Computed values

With HSE06, we obtain for Zr3TiIn3Se8 [#166] a near-Fermi-level density of states (DOS, window half-width ≈ 0.4 eV) of 0.432 states/eV per atom. With PET-OMAD-S (machine-learned potential), we obtain for CdSiAsP [#24] a mean atomic volume of 22.2 Å3/atom. Calculations on the (010) face of Mg3Zn3S5Se [#8] (11.8 Å film) with PBEsol yield a CBM depth below vacuum of 3.50 eV. Calculations on BaPd2Al3 [#191] with r2SCAN+rVV10 yield a near-Fermi-level density of states (DOS, window half-width ≈ 0.4 eV) of 0.591 states/eV per atom. With rVV10, we obtain for a substitutional germanium impurity at the phosphorus site (Ge_P) in PH4I [#129] (1 in 8) (remark: doubtful: the moment doesn't fit the electron count, so bands are partly filled on this k-mesh) a calculated largest energy gap near the Fermi level of 3.594 eV and a calculated electronic gap between occupied and empty levels of 0.000 eV. Calculations on GaAl4P4As [#82] with OFR2 yield a calculated largest energy gap near the Fermi level of 1.670 eV and a calculated electronic gap between occupied and empty levels of 1.670 eV. With PBEsol, we obtain for Zr5TiZn6 [Cmmm] a heat of formation of -0.28 eV per atom. Calculations on Ba2AlSnAs [#11] with GAM yield a mean atomic volume of 38.4 Å3/atom. With HSE06, we obtain for the (010) face of YCuO3 [#57] (18.2 Å film) an E_vac − E_VBM of 6.39 eV. With LDA, we obtain for a substitutional indium impurity at the silicon site (In_Si) in B20 NiSi [#198] (1 in 16) (remark: doubtful: the average over energy may be far from the value at the Fermi level itself, and can even change the other way) a near-Fermi-level density of states (DOS, window half-width ≈ 0.4 eV) of 0.357 states/eV per atom. Calculations on the (010) face of LaPdCuSn2 [#11] (13.4 Å film) with AM05 (remark: doubtful: it includes the strain energy of another functional's geometry) yield a surface energy γ of 1.15 J/m^2. Calculations on a substitutional cerium impurity at the niobium site (Ce_Nb) (12-fold site) in Nb5Se4 [#87] (1 in 15) with r2SCAN yield a near-Fermi-level density of states (DOS, window half-width ≈ 0.4 eV) of 0.598 states/eV per atom.